r2SCAN predicts that calcium magnesium platinum germanide (Ca2MgPt4Ge3) (P-4m2) has a R(450 nm) of 41 %, a R(550 nm) of 55 %, a R(633 nm) of 62 % and a R(650 nm) of 62 %. r2SCAN gives intermetallic Sc4ZrCo (P4/mmm) a R(450 nm) of 46 %, a R(550 nm) of 48 %, a R(633 nm) of 50 % and a R(650 nm) of 51 %.